First-principles data

crystal & space group & case & method & remark & result \\
\hline
K$_{2}$GeSiB$_{6}$ (11$\bar{2}$0) & R3m & - & r2SCAN & - & surface energy 1.83 J/m² \\
VNiB & P$\bar{6}$2m & double counting: fixed, bands: pbesol, kelvin: 600 & PBEsol+DMFT at 600 K with a fixed double counting, paramagnetic & - & paramagnet's gap by DMFT 0.0 eV; mass enhancement by DMFT 1.28; electronic heat capacity coefficient γ by DMFT, per formula unit 3.7 mJ/(mol K²); paramagnet's largest lasting local moment along one axis by DMFT 0.20 μB; largest instantaneous local moment along one axis by DMFT 1.83 μB \\
Mn$_{2}$Si & F$\bar{4}$3m & - & HSE06 & - & calculated band gap 0.00 eV \\
Li$_{15}$Mn$_{4}$O(PO$_{4}$)$_{3}$P$_{4}$ (113) & P$\bar{4}$2m & - & r2SCAN & perhaps lowered by a distortion & surface energy 1.28 J/m² \\
FeHfZrS$_{5}$ & P4/nmm & - & r2SCAN+rVV10 & - & largest atomic moment 3.27 μB; magnetisation 0.02 T; size of the spin polarisation at Fermi level 11 %; lead of parallel spins over the best other order -259 meV per magnetic atom \\
La2NiO5 & P21 & - & r2SCAN+U & - & density 6.55 g/cm³; energy above competing phases 68 meV/atom; states at Fermi level 0.22 per eV per atom \\
La$_{3}$Nb$_{2}$Ge$_{2}$ & Cmcm & - & r2SCAN & - & density 6.69 g/cm³; energy above competing phases 136 meV/atom; cohesive energy 5.15 eV/atom; states at Fermi level 0.75 per eV per atom \\
Ge$_{2}$Si$_{3}$Se$_{5}$ & P$\bar{1}$ & - & r2SCAN & - & volume 25.4 Å³ per atom \\
ZrTiMn$_{3}$Si & P6$_{3}$mc & - & r2SCAN & - & shear modulus 95 GPa; Young's modulus 217 GPa \\
tetragonal ScKr2F7 & P4mm & - & HSE06 & - & calculated band gap 4.56 eV \\
La2Nb2O7 & Fd-3m & u: 2.8, j: 0.48, double counting: following, bands: r2scan, kelvin: 600 & r2SCAN+DMFT at 600 K with U = 2.8 eV and J = 0.48 eV & - & magnetic ions' share of the states at the poorer edge of the gap by DMFT, taken as 0 if there is no gap or a wide band sets it 0.00 % \\
In$_{2}$GeSe$_{2}$ & P2$_{1}$/m & - & r2SCAN+rVV10 & - & calculated band gap 0.00 eV \\
Si$_{3}$BP$_{5}$ & P1 & - & r2SCAN+rVV10 & - & formation energy -0.13 eV per atom \\
Cu2HgBeO5 & P21/m & - & r2SCAN+rVV10 & - & formation energy -0.95 eV per atom \\
LiLa$_{3}$TiO$_{7}$ (10$\bar{2}$) & P2$_{1}$ & - & r2SCAN & - & surface energy 0.99 J/m² \\
In$_{2}$WO$_{6}$ & P321 & - & HSE06 & - & calculated least direct gap 4.24 eV \\
LiMg$_{2}$CoFeS$_{5}$ & P3m1 & - & r2SCAN & - & shear modulus 24 GPa; Young's modulus 63 GPa \\
InGaO2 & Pna21 & - & the learned potential PET-MAD, at its own relaxed structure and not DFT's & - & volume in a learned potential, at its own relaxed structure 17.93 Å³ per atom; formation energy in a learned potential, at its own relaxed structures -1.571 eV per atom; energy above rivals in a learned potential, at its own relaxed structures 124 meV per atom \\
CsGaSe2-mC16 & C2/c & - & HSEsol & - & net magnetic moment 0.00 μB per atom \\
ErFeZn$_{2}$ & C2 & - & r2SCAN & - & formation energy -0.25 eV per atom \\
InHfSbS$_{5}$ & Pnma & - & r2SCAN+rVV10 & - & volume 24.5 Å³ per atom \\
Li$_{5}$AlS$_{4}$ & Pnma & - & diffusion Monte Carlo on cohesion (with LDA's fixed nodes, against r2SCAN) & - & correction by diffusion Monte Carlo to the cohesive energy 0.05 eV per atom \\
SrSiF6 & R-3m & - & PBE0 & - & volume 11.9 Å³ per atom \\
CoGeS$_{4}$ & P1 & - & r2SCAN+rVV10 & - & formation energy -0.36 eV per atom \\
Ni$_{2}$SnO$_{4}$ & Fd$\bar{3}$m & - & r2SCAN & - & bulk modulus 187 GPa \\
CoNi2Ge2 & Pbcm & - & r2SCAN & - & net magnetic moment 0.00 μB per atom \\
IrV$_{2}$O$_{7}$ & P$\bar{1}$ & - & r2SCAN+rVV10 & - & formation energy -1.95 eV per atom \\
SrFe$_{2}$O$_{5}$ & C2/m & - & r2SCAN+U & - & volume 12.2 Å³ per atom \\
Pd7RhSe4S4 & P-4 & - & r2SCAN & - & formation energy -0.39 eV per atom \\
VTeF & P2/m & - & r2SCAN+rVV10 & the magnetic order is undecided & largest atomic moment 2.09 μB; magnetisation 0.41 T; size of the spin polarisation at Fermi level 79 %; lead of parallel spins over the best other order 2 meV per magnetic atom \\
BaGa5Si3 & Pbcm & - & r2SCAN & - & volume 21.3 Å³ per atom \\
MgCr$_{2}$As$_{2}$ & P4$_{2}$/nmc & - & r2SCAN+rVV10 & - & density 4.50 g/cm³; energy above competing phases 239 meV/atom; cohesive energy 3.33 eV/atom; states at Fermi level 0.59 per eV per atom \\